Computed values

## orthorhombic Ca4As3 [Pbam, orthorhombic]
r2SCAN+rVV10 results
magnetization M: 0.00 μB per atom

## trigonal FeAl15Ge16O48 [P312, trigonal]
r²SCAN results
remark: the magnetic order is undecided
magnetization M: 0.06 μB per atom

## orthorhombic Ta2Ge [Pnma, orthorhombic]
r²SCAN results
magnetization M: 0.00 μB per atom

## monoclinic Mg8Cd7ZnSe8S8 [Cm, monoclinic]
HSEsol results
magnetization M: 0.00 μB per atom

## hexagonal C6N16 [P63/m, hexagonal]
r²SCAN results
magnetization M: 0.00 μB per atom

## CdZnTe2 [I-42d]
r2SCAN+rVV10 results
magnetization M: 0.00 μB per atom

## trigonal CeAl2Ge2 [P-3m1, trigonal]
r²SCAN results
remark: the magnetic order is undecided
magnetization M: 0.00 μB per atom

## monoclinic Sr3GaGe3 [C2/m, monoclinic]
r2SCAN+rVV10 results
magnetization M: 0.00 μB per atom